Computed values

r2SCAN ΔSCF on r2SCAN+rVV10 geometries run on bare Cu(111), surface Cu atom (bonded to 9 Cu, and to Sn of the adsorbate; level with the adsorbate-free surface's top heavy atom; one of 3 alike) beside reacted Sn(NMe2)4 (split into C6H18N3Sn (on Cu) and C2H6N (on Cu)), coverage 0.67 per nm² (remark: its lab check passed, but had no case like this; other products may be lower) finished: core-level Cu 2p3/2 binding energy (from the Fermi level, calibrated to one measured line) = 932.85 eV, core-level Cu 2p3/2 binding-energy shift (relative to the substrate's own line) = 0.05 eV, initial-state part of the Cu 2p3/2 shift (relative to the substrate's own line) = -0.04 eV, final-state (screening) part of the Cu 2p3/2 shift (relative to the substrate's own line) = 0.09 eV